DFT results

| formula | symmetry | case | method | remark | ¹¹⁵In isotropic hyperfine constant [MHz] | axial hyperfine parameter b for indium-115 (with A∥ = a + 2b) [MHz] |
|---|---|---|---|---|---|---|
| IGZO (InGaZnO$_4$) | P2/m, #10 | Pt incorporated on the Ga sublattice (Pt$_\text{Ga}$), Ga and Zn ordered in rows, charge +2, spin 1/2, about C1 symmetry, nucleus: In with 6 O at 2.13 to 2.25 Å, 3.68 Å from the atom with the most spin | DD-PBE0 on HSE06 geometries | the isotropic part lacks core polarization | -3.80 | 0.29 |
| cubic indium(III) oxide | - | pair made of N incorporated on the O sublattice and N incorporated on the O sublattice (N$_\text{O}$–N$_\text{O}$), charge +1, spin 1/2, about C2 symmetry, nucleus: In with 5 O at 2.11 to 2.24 Å and 1 N at 2.30 Å, 2.3 Å from the atom with the most spin, mean of 2 alike | HSE06 hybrid DFT | rough, as it's sensitive to the k-mesh; the isotropic part lacks core polarization | -41.5 | 4.66 |